Calculated properties

| Compound | Functional | Remark | Reaction energy with each species adsorbed separately [eV] |
|---|---|---|---|
| CH2C(C)O* → CHC(C)O* + H* on Mo(111) | RPBE//rev-vdW-DF2 | not checked against measurements | 0.03 |